Calculated properties

1. Na₂AgAl₄Ge₂ (space group I4/mmm), (001)-oriented surface: r2SCAN meta-GGA surface energy per unit area 0.26 J/m^2
2. Li4Ag2Te3 (space group P-3m1), (01-11) surface: r2SCAN+D4 surface energy per unit area 0.31 J/m^2
3. Tl₂Pd₂O₅ (space group P4₂/mmc), (310)-oriented surface: r2SCAN meta-GGA surface energy per unit area 0.87 J/m^2
4. CdSbAs (space group Pna2₁), (110)-oriented surface: r2SCAN meta-GGA surface energy per unit area 0.41 J/m^2
5. CaO₂ (space group Pa3̄), (210)-oriented surface: r2SCAN meta-GGA surface energy per unit area 0.88 J/m^2
6. KNaAuSb (space group Pmmn), (010)-oriented surface: r2SCAN+rVV10 surface energy per unit area 0.31 J/m^2
7. Rb2Na2Sn2Sb2BrCl (space group P-3m1), (10-13) surface: r2SCAN+rVV10 (remark: may be polar) surface energy per unit area 0.41 J/m^2
8. CsGa₅Te₈ (space group I4̄m2), (310)-oriented surface: r2SCAN+rVV10 surface energy per unit area 0.45 J/m^2
9. La2TiNbO3N3 (space group R3), (10-14) surface: r2SCAN meta-GGA surface energy per unit area 1.44 J/m^2
10. Zr₂BN (space group Cmcm), (010)-oriented surface: r2SCAN meta-GGA surface energy per unit area 1.53 J/m^2
11. Ta2NbB2 (space group Cmmm), (111) surface: r2SCAN meta-GGA surface energy per unit area 2.87 J/m^2
12. MgVO₂ (space group P4/mmm), (112)-oriented surface: r2SCAN+U surface energy per unit area 1.70 J/m^2
13. CsMgBi (space group P2₁3), (100)-oriented surface: r2SCAN meta-GGA surface energy per unit area 0.33 J/m^2
14. GdAuTi₂O₆ (space group Pmc2₁), (210)-oriented surface: r2SCAN meta-GGA surface energy per unit area 0.73 J/m^2
15. NF₃ (space group R3c), (112̄0)-oriented surface: r2SCAN+rVV10 surface energy per unit area 0.07 J/m^2
16. Ga2TaNb3O12 (space group C2/m), (110) surface: r2SCAN meta-GGA (remark: may be polar) surface energy per unit area 1.08 J/m^2
17. Ac₂BiO₂ (space group Cmce), (312)-oriented surface: r2SCAN meta-GGA surface energy per unit area 0.69 J/m^2
18. CaPo (space group P63/mmc), (10-10) surface: r2SCAN+rVV10 surface energy per unit area 0.56 J/m^2
19. Pb3Ce4Zr3O20 (space group Pmm2), (010) surface: r2SCAN meta-GGA (remark: may be polar) surface energy per unit area 1.05 J/m^2
20. SiC (space group Pbca), (310)-oriented surface: r2SCAN meta-GGA surface energy per unit area 2.63 J/m^2 [experiment: SiC (phase not stated): mean surface energy 2.8 J/m² (ceramic)]
21. Mg₂Pd (space group P6₂22), (112̄2)-oriented surface: r2SCAN meta-GGA surface energy per unit area 0.99 J/m^2
22. MnZrF₆ (space group R3̄), (011̄2)-oriented surface: r2SCAN+U+rVV10 surface energy per unit area 0.46 J/m^2
23. Cs2Au3Br (space group P-3m1), (11-20) surface: r2SCAN+rVV10 surface energy per unit area 0.49 J/m^2
24. Sn4O7F (space group Imm2), (011) surface: r2SCAN meta-GGA surface energy per unit area 0.68 J/m^2